Crystal & Symmetry & Case & Functional & Result \\
\hline
Lu1 Nb1 O4 & Cmc2_1, No. 36 & - & GGA-PBEsol & formation energy from the elements -3.09 eV atom⁻¹ \\
S5 Se1 Sn3 & P31m, No. 157 & under biaxial strain of -1.5% in the (0001) plane & r²SCAN+D3(BJ) & frequency of the lowest Γ-point optical mode (negative values denote imaginary frequencies) 70.45 cm^-1 \\